Relaxed structures from a DFT study of WCl5 adsorbed on bare β-Si3N4(0001)

They can include metastable forms and reference structures, such as a clean host or a free molecule. Learned potentials proposed many of the starting structures, and made any amorphous part.

A slab (Cl5H18N60Si45W, net moment 1 μB), relaxed in r2SCAN+rVV10 with the first 60 atoms held:
129
Lattice="13.1581 0 0 -6.5791 11.3953 0 0 0 28" pbc="T T F"
H 10.907 0.976 5
H 6.859 1.361 5
H 1.971 1.461 5
H 4.328 4.775 5
H 0.28 5.159 5
H 8.55 5.26 5
H -2.251 8.573 5
H 6.859 8.957 5
H 1.971 9.058 5
H 4.546 1.866 5.36
H -0.657 2.727 5.36
H 9.268 3.005 5.359
H -2.033 5.664 5.36
H 5.922 6.525 5.36
H 2.689 6.803 5.359
H 4.546 9.463 5.36
H -0.657 10.323 5.36
H -3.89 10.602 5.359
N 8.772 0 6.197
Si 10.487 0.212 6.197
Si 7.731 1.379 6.197
Si 1.52 2.207 6.197
N -0.203 2.392 6.197
N 4.609 2.426 6.197
N 8.752 2.779 6.197
N 2.193 3.798 6.197
Si 3.908 4.011 6.197
Si 1.152 5.177 6.197
Si 8.099 6.006 6.197
N -1.97 6.225 6.197
N 6.376 6.191 6.197
N 2.173 6.577 6.197
N -4.386 7.597 6.197
Si -2.672 7.809 6.197
Si 7.731 8.975 6.197
Si 1.52 9.804 6.197
N -0.203 9.989 6.197
N 4.609 10.023 6.197
N -4.406 10.375 6.197
N 4.386 0 7.649
N 10.985 1.02 7.649
N 1.97 1.372 7.649
N 6.782 1.406 7.649
Si 5.059 1.591 7.649
Si -1.152 2.42 7.649
Si 9.251 3.586 7.649
N -2.193 3.799 7.649
N 4.406 4.818 7.649
N 0.203 5.205 7.649
N 8.549 5.171 7.649
Si -1.52 5.389 7.649
Si 5.427 6.218 7.649
Si 2.672 7.384 7.649
N 4.386 7.597 7.649
N -2.173 8.617 7.649
N 1.97 8.969 7.649
N 6.782 9.003 7.649
Si 5.059 9.188 7.649
Si -1.152 10.017 7.649
Si -3.908 11.183 7.649
Si 10.499 0.191 9.069
Si 7.742 1.4 9.07
Si 1.501 2.214 9.072
N -0.227 2.368 9.107
N 4.659 2.422 9.108
N 8.734 2.816 9.106
N 2.212 3.813 9.133
Si 3.945 3.986 9.112
Si 1.167 5.198 9.07
Si 8.078 5.999 9.102
N -1.944 6.206 9.108
N 6.346 6.179 9.13
N 2.161 6.617 9.11
N 8.768 7.583 9.116
Si -2.665 7.781 9.062
Si 7.738 8.994 9.103
Si 1.487 9.808 9.068
N -0.225 9.961 9.102
N 4.646 10.017 9.105
N -4.427 10.405 9.104
N 2.196 11.393 9.12
N 10.897 1.04 10.534
N 6.799 1.311 10.526
N 2.033 1.432 10.518
N 0.223 5.114 10.532
N -2.227 8.627 10.508
N 1.993 9.032 10.546
N -2.197 11.378 10.544
Si 5.056 1.557 10.618
Si -1.167 2.41 10.631
Si 9.246 3.577 10.631
N 10.955 3.796 10.588
N 4.397 4.821 10.621
N 8.502 5.182 10.595
Si -1.506 5.373 10.628
Si 5.355 6.258 10.56
Si 2.626 7.409 10.63
N 4.354 7.624 10.625
N 6.8 8.918 10.581
Si 5.08 9.212 10.624
Si -1.177 10.007 10.613
Si -3.91 11.191 10.625
Si 10.404 0.005 11.779
Si 7.907 1.439 11.791
Si 1.35 2.329 11.777
Si 1.374 5.203 11.774
Si -2.695 7.601 11.756
Si 1.299 9.946 11.793
Si 7.876 9.108 11.935
N -0.234 2.366 12.024
N 4.658 2.354 12.012
N 8.797 2.745 12.018
Si 3.955 3.798 11.97
Si 8.132 6.06 11.998
N -1.973 6.191 12.019
N 2.147 6.586 12.008
N -0.279 9.969 12.04
N 4.585 10.015 12.01
N -4.424 10.467 12.023
N 6.366 6.347 12.064
N -4.347 7.635 12.14
N 2.2 3.763 12.234
N 2.155 11.38 12.267
W 5.766 6.697 13.829
Cl 8.255 5.174 13.853
Cl 6.804 8.917 13.856
Cl 4.604 4.6 13.959
Cl 3.855 7.751 14.133
Cl 6.343 6.51 16.026

A slab (Cl5H18N60Si45W, net moment 1 μB), relaxed in r2SCAN+rVV10 with the first 60 atoms held:
129
Lattice="13.1581 0 0 -6.5791 11.3953 0 0 0 28" pbc="T T F"
H 10.907 0.976 5
H 6.859 1.361 5
H 1.971 1.461 5
H 4.328 4.775 5
H 0.28 5.159 5
H 8.55 5.26 5
H -2.251 8.573 5
H 6.859 8.957 5
H 1.971 9.058 5
H 4.546 1.866 5.36
H -0.657 2.727 5.36
H 9.268 3.005 5.359
H -2.033 5.664 5.36
H 5.922 6.525 5.36
H 2.689 6.803 5.359
H 4.546 9.463 5.36
H -0.657 10.323 5.36
H -3.89 10.602 5.359
N 8.772 0 6.197
Si 10.487 0.212 6.197
Si 7.731 1.379 6.197
Si 1.52 2.207 6.197
N -0.203 2.392 6.197
N 4.609 2.426 6.197
N 8.752 2.779 6.197
N 2.193 3.798 6.197
Si 3.908 4.011 6.197
Si 1.152 5.177 6.197
Si 8.099 6.006 6.197
N -1.97 6.225 6.197
N 6.376 6.191 6.197
N 2.173 6.577 6.197
N -4.386 7.597 6.197
Si -2.672 7.809 6.197
Si 7.731 8.975 6.197
Si 1.52 9.804 6.197
N -0.203 9.989 6.197
N 4.609 10.023 6.197
N -4.406 10.375 6.197
N 4.386 0 7.649
N 10.985 1.02 7.649
N 1.97 1.372 7.649
N 6.782 1.406 7.649
Si 5.059 1.591 7.649
Si -1.152 2.42 7.649
Si 9.251 3.586 7.649
N -2.193 3.799 7.649
N 4.406 4.818 7.649
N 0.203 5.205 7.649
N 8.549 5.171 7.649
Si -1.52 5.389 7.649
Si 5.427 6.218 7.649
Si 2.672 7.384 7.649
N 4.386 7.597 7.649
N -2.173 8.617 7.649
N 1.97 8.969 7.649
N 6.782 9.003 7.649
Si 5.059 9.188 7.649
Si -1.152 10.017 7.649
Si -3.908 11.183 7.649
N 8.791 0.015 9.133
Si 10.525 0.188 9.112
Si 7.746 1.399 9.07
Si 1.499 2.2 9.102
N -0.233 2.381 9.13
N 4.635 2.408 9.108
N 8.74 2.819 9.11
N 2.188 3.785 9.116
Si 3.913 3.982 9.062
Si 1.159 5.196 9.103
Si 8.066 6.01 9.068
N -1.933 6.218 9.105
N 6.354 6.163 9.102
N 2.152 6.607 9.104
N -4.384 7.595 9.12
Si -2.659 7.788 9.069
Si 7.742 8.997 9.071
Si 1.501 9.811 9.071
N -0.227 9.964 9.107
N 4.659 10.02 9.108
N -4.425 10.413 9.106
N 6.802 1.315 10.532
N 4.352 4.829 10.508
N 8.573 5.234 10.546
N 4.382 7.58 10.544
N -2.262 8.637 10.533
N 6.799 8.908 10.527
N 2.033 9.029 10.518
N 10.977 1.023 10.621
N 1.923 1.384 10.595
Si 5.073 1.574 10.628
Si -1.224 2.46 10.56
Si 9.204 3.611 10.63
N 10.932 3.826 10.625
N 0.221 5.12 10.581
Si -1.499 5.414 10.624
Si 5.402 6.208 10.613
Si 2.669 7.393 10.625
Si 5.056 9.155 10.619
Si -1.167 10.007 10.63
Si -3.912 11.174 10.631
N -2.203 11.392 10.588
Si 7.953 1.405 11.774
Si 3.884 3.802 11.755
Si 7.878 6.148 11.793
Si -2.755 7.603 11.779
Si 7.907 9.036 11.792
Si 1.35 9.925 11.776
Si 1.297 5.31 11.935
Si 10.533 0.001 11.97
Si 1.551 2.262 12
N 4.608 2.393 12.018
N 8.725 2.789 12.007
N -1.992 6.219 12.01
N 6.3 6.171 12.04
N 2.156 6.668 12.023
N -0.234 9.963 12.024
N 4.657 9.952 12.012
N -4.361 10.342 12.018
N -0.214 2.549 12.064
N 2.232 3.837 12.14
N 2.199 11.36 12.233
N 8.734 7.582 12.268
W -0.819 2.904 13.827
Cl 1.675 1.372 13.853
Cl 0.224 5.12 13.856
Cl 11.177 0.806 13.957
Cl 10.429 3.961 14.132
Cl -0.242 2.711 16.022
